Calculated properties

| compound | system | functional | remark | energy change for the same dissociation on going from isolated reactants to the most stable product identified (whose bonding need not match the equation) [eV] |
|---|---|---|---|---|
| GaAs(110), with one OH on each top Ga and one H on each top As | etch step *AsH + HF(g) → F (on 1 Ga) + *AsH-H (HF splitting its H-F bond), 1.35 nm² supercell | rev-vdW-DF2//r2SCAN+rVV10 | not checked against measurements; an adsorbed atom ends beneath the surface; other bonds change too; the surface is metastable, as it has a lower form | -0.12 |
| clean NiO(100) | etch step HF(g) → HF (on 1 Ni) (HF splitting its H-F bond, starting over Ni and O), 1.38 nm² supercell | rev-vdW-DF2//r2SCAN+rVV10 | not checked against measurements; no Hubbard U | -0.51 |
| fluorinated (110) facet of rutile-phase TiO2 bearing 5.2 terminally bonded and 5.2 bridge-bonded fluorine atoms per nm² | etch step *TiF2 + HF(g) → *TiF2-F + H (on 1 O) (HF splitting its H-F bond), initial-state bond distances from one Ti at the site: 1.86, 1.90, 1.90 and 2.02 Å to O, 1.97 and 1.97 Å to F, surface cell of 1.15 nm² | RPBE//r2SCAN+rVV10 | not checked against measurements; other bonds change too; sensitive to the slab's thickness; the surface is metastable, as it has a lower form | -1.22 |